DFT results

Within r2SCAN + SOC, p-type carriers in cubic zinc hexafluorozirconate is found to have a Seebeck coefficient at 300 K (doping 1e+18 per cm³) of 779 μV/K, a Seebeck coefficient at 300 K (doping 1e+19 per cm³) of 581 μV/K, a Seebeck coefficient at 300 K (doping 1e+20 per cm³) of 382 μV/K and a Seebeck coefficient at 300 K (doping 1e+21 per cm³) of 185 μV/K.